According to r2SCAN shifted to the HSE06 gap+SOC, orthorhombic cesium lead chloride (space group Pnma) has a computed absorption onset relative to the band gap of 0.12 eV, a photon energy hν at the 10 per micron onset of direct absorption of 3.35 eV, a direct absorption coefficient at 589 nm of 1.1 per μm and a theoretical maximum power conversion efficiency of a 0.5 μm thick solar cell from direct absorption of 18.9 %.

At the r2SCAN+rVV10 level, GaZrBr₇ (space group Pc) shows a mean Bader charge on gallium atoms of 1.40 e, a mean Bader charge on zirconium atoms of 2.20 e and a mean Bader charge on bromine atoms of -0.51 e.

According to r2SCAN+rVV10, C₁₂H₁₀MnN₄O₁₀ (space group C2/c) has a cell volume per atom of 9.3 Å³/atom.

At the DFT-r2SCAN level, SrPd2AuGe (space group P4/nmm) shows a product of resistivity and electron mean free path along the least favourable axis of 23.0 ×10⁻¹⁶ Ω m².

At the r2SCAN+rVV10 shifted to the HSE06 gap level, USCl₃ (space group Imma) shows a computed absorption onset relative to the band gap of 0.29 eV, a photon energy hν at the 10 per micron onset of direct absorption of 2.91 eV, a direct absorption coefficient at 589 nm of 0.00 per μm and a theoretical maximum power conversion efficiency of a 0.5 μm thick solar cell from direct absorption of 13.7 %.

At the r2SCAN+rVV10 shifted to the HSE06 gap level, SbH3SO4F6 (space group P-1) shows a refractive index n (λ → ∞) of 1.48, a clamped-ion dielectric permittivity ε(∞) of 2.19, an index of refraction at 589 nm of 1.49, a static electronic birefringence of 0.036, a birefringence (λ = 589 nm) of 0.037 and an Abbe number (νd) of 85.

According to DFT-r2SCAN, CaNi₄Ga₄ (space group P4₂/nmc) has an ε″ (interband, 0.5 eV) of 59, an ε″ (interband, 0.75 eV) of 39, an ε″ (interband, 1 eV) of 32, an ε″ (interband, 1.25 eV) of 25, an ε″ (interband, 1.5 eV) of 20 and an ε″ (interband, 2 eV) of 13.

According to DFT-r2SCAN, La2Pt2Ga (space group C2/c) has a L* of 78, an a* value of 2, a CIELAB b* of 10 and a C*ab of 10.